Q: What does MACE-MPA-0 (machine-learned potential) give for the point defect V_Sr⁰ (18-fold site) in Sr₅Al₉ (space group R3̄m) (28-site supercell, μ_Sr at the Sr-rich limit)?
A: The defect formation enthalpy ΔH_f is 1.72 eV.

Task: estimate the PBE result for the point defect V_Si⁰ in willemite-II silicon nitride (28-site supercell, μ_N at the N-rich limit) (remark: doubtful).
Answer: defect formation enthalpy ΔH_f 7.76 eV

Task: estimate the PBE result for the point defect Al_Hf⁰ in BaHfAl₄ (space group R3m) (in-plane strain: +1% biaxial, plane: (111), cell size: 24 atoms, μ_i = μ_i(pure element)).
Answer: defect formation enthalpy ΔH_f 0.29 eV

Task: estimate the MACE-MPA-0 (machine-learned potential) result for the point defect V_O⁰ (site 2 of 2) in ordered Sr₀.₅Ca₀.₅AlO₃ (space group P4/mmm) (30-atom host supercell, chemical potentials taken from the elemental phases).
Answer: defect formation enthalpy ΔH_f 0.05 eV

Q: What does PBE give for a neutral W-on-Ti antisite (site 4 of 4) in Ti9WGe6 (space group Amm2) (32-atom cell, from the pure elements)?
A: The defect formation enthalpy ΔH_f is 1.50 eV.

Q: What does PBE give for the point defect As_P⁰ (site 1 of 4) in ordered In₀.₈Ga₀.₂P₀.₈As₀.₂ (space group Cm) (30-atom host supercell, chemical potentials taken from the elemental phases)?
A: The defect formation enthalpy ΔH_f is 0.06 eV.

Q: What does WC give for the point defect V_Na⁰ in NaIn₂ (space group P6/mmm) (36-site supercell, μ_Na at the Na-rich limit) (remark: doubtful: it includes the strain energy of another functional's geometry)?
A: The defect formation enthalpy ΔH_f is 1.04 eV.

Task: estimate the PBE+D3(BJ) result for the point defect V_Sb⁰ in antimony telluride (Sb₂Te₃) (space group R3̄m) (35-site supercell, μ_Sb at the Sb-rich limit).
Answer: defect formation enthalpy ΔH_f 1.58 eV

Q: What does PBEsol give for the point defect Nᵢ⁰ in GaAlNP (space group Pmm2) (32-atom host supercell, chemical potentials taken from the elemental phases)?
A: The defect formation enthalpy ΔH_f is 0.60 eV.

Task: estimate the MACE-MPA-0 (machine-learned potential) result for the point defect V_Be⁰ (site 1 of 3) in Be₁₂Pt (space group I4/mmm) (52-site supercell, μ_Pt at the Pt-rich limit).
Answer: defect formation enthalpy ΔH_f 0.30 eV

Task: estimate the PET-MAD-S 1.6+D3(BJ) (machine-learned potential) result for the point defect Ga_As⁰ (next to 3 Al and 1 Ga) in Ga₂AlPAs₂ (space group P3m1) (24-atom host supercell, chemical potentials taken from the elemental phases).
Answer: defect formation enthalpy ΔH_f 3.01 eV

Q: What does PET-OMAD-S (machine-learned potential) give for the point defect Se_Mg⁰ in MgZn₂S₂Se (space group P3m1) ((0001) biaxial strain ε = +1.5% (indexed on the ordered crystal's axes), 24 atoms per cell, elemental reference states)?
A: The defect formation enthalpy ΔH_f is 4.46 eV.